First-principles data

Mo(110) + 0.9 Cl nm⁻² (terrace), etch step *MoO2Cl + *Cl → MoO2Cl2(g) (the Mo is an adatom, and takes Cl from the terrace), 1.12 nm² surface cell
functional: rev-vdW-DF2//r²SCAN+rVV10
remark: not checked against measurements; a higher saddle may lie on the way
activation energy barrier: 0.66 eV
E_a,rev (from the adsorbed products): 0.05 eV
E_a,overall (largest rise from any state to a later one, incl. desorption): 5.43 eV

(101) surface of α-cristobalite SiO2 with a single-silanol density of 4.9 nm⁻², Al atom (in C3H7AlO; bonded to O, and to 2 O of the surface) of the adsorbed product of the step O-AlMe(OiPr)* + H → O-Al(OiPr)* + CH4 (earlier: AlMe2(OiPr) monomer binds at O-H and loses Me as CH4), θ = 0.61 nm⁻²
functional: PBEsol ΔSCF on r²SCAN+rVV10 geometries
remark: not checked against measurements; the product may have lower forms
Al 2p3/2 BE shift from Al coordinated to O and 2 C in dimethylaluminum isopropoxide (DMAI) vapor: 0.55 eV

ferroelectric orthorhombic HfO2, nearest-neighbor v_O–v_O pair, charge +1, spin 1/2, on the O site with 3 Hf at a mean 2.10 Å and the O site with 4 Hf at a mean 2.18 Å, about C1 symmetry, nucleus: Hf with 5 O at 2.01 to 2.20 Å, 3.92 Å from the atom with the most spin
functional: HSE
remark: the electron may be partly the host's own
spin-up minus spin-down electron count in the atom's Voronoi cell: 0.155 electrons
atomic p spin population ρ_p (PAW sphere): 0.003 electrons
atomic d spin population ρ_d (PAW sphere): 0.063 electrons

H_i in amorphous In2O3, charge state -1, H bonded to two In atoms (1.86 and 1.92 Å), closest O 2.47 Å away from H
functional: r²SCAN
remark: a learned potential made the glass; this method's wavenumbers just missed their lab check
frequency of the highest harmonic H mode: 1560 cm⁻¹
QTAIM charge of H: -0.45 e